crystal	space group	functional	remark	net spin moment [Bohr magnetons per atom]
Sn$_8$Pt$_7$CuTe$_8$	P1, no. 1	r2SCAN+rVV10	-	0.00
Sn$_4$Cu$_3$U$_3$	I$\bar{4}$3d, no. 220	r2SCAN meta-GGA	-	0.00
molybdenum monosulfide	P6$_3$/m, no. 176	r2SCAN+D4	-	0.00
Ti$_2$La$_2$Si$_2$O$_{11}$	P2$_1$/c, no. 14	r2SCAN meta-GGA	-	0.00
NiMoP$_2$	P6$_3$/mmc, no. 194	r2SCAN meta-GGA	-	0.00
PdV2O6	P-1	r2SCAN+U+rVV10	-	0.00
germanium(II) sulfide	I4$_1$/acd, no. 142	r2SCAN+rVV10	-	0.00
Zn$_3$Mg$_2$O$_5$	Pna2$_1$, no. 33	HSE06 hybrid DFT	-	0.00
Co$_{11}$Fe$_7$	Cmmm, no. 65	r2SCAN meta-GGA	-	2.26
Al$_5$O$_6$	C2/m, no. 12	r2SCAN meta-GGA	-	0.00
barium gadolinium tantalum oxide	I4/m, no. 87	r2SCAN meta-GGA	the magnetic order is undecided	0.70
YCa$_5$Ge$_3$	Cccm, no. 66	r2SCAN meta-GGA	-	0.00
ScAs5O14	P21	r2SCAN meta-GGA	-	0.00
enargite-type copper selenophosphate	-	HSE06 hybrid DFT	-	0.00
Bi$_{11}$InPd$_6$	C2, no. 5	r2SCAN meta-GGA	-	0.00
ZrLu$_2$N$_3$	P6$_3$/mmc, no. 194	r2SCAN meta-GGA	-	0.00
SnAlNaP$_2$	Pnma, no. 62	r2SCAN+rVV10	-	0.00
rubidium hydroxide	Cmc2$_1$, no. 36	r2SCAN meta-GGA	-	0.00
KNaTiO$_4$	Cc, no. 9	HSE06 hybrid DFT	-	0.00
Zr$_{31}$N$_{32}$	Pm$\bar{3}$m, no. 221	r2SCAN meta-GGA	-	0.00
Al$_2$InScO$_6$	P2/m, no. 10	r2SCAN meta-GGA	-	0.00
In$_3$SbS$_6$	P2$_1$/m, no. 11	HSEsol	-	0.00
RuSeS	P2$_1$3, no. 198	r2SCAN meta-GGA	-	0.00
Tl3BiO3	P-1	r2SCAN+rVV10	-	0.00
Ga$_2$Ir$_2$Si	Pbcn, no. 60	r2SCAN meta-GGA	-	0.00
beta-dimagnesium silicate	-	HSE06 hybrid DFT	-	0.00
GaBa$_3$Te$_4$Cl	I4/mcm, no. 140	r2SCAN+rVV10	-	0.00
IrW$_3$B$_3$	Cmcm, no. 63	r2SCAN meta-GGA	-	0.00
ScY$_7$O$_{12}$	C2/c, no. 15	HSE06 hybrid DFT	-	0.00
LiSbB$_2$O$_6$	R$\bar{3}$, no. 148	HSE06 hybrid DFT	-	0.00
AuAgPt$_4$	P3m1, no. 156	r2SCAN meta-GGA	-	0.00
Ba$_3$BO$_3$P	P6$_3$/mmc, no. 194	r2SCAN meta-GGA	-	0.00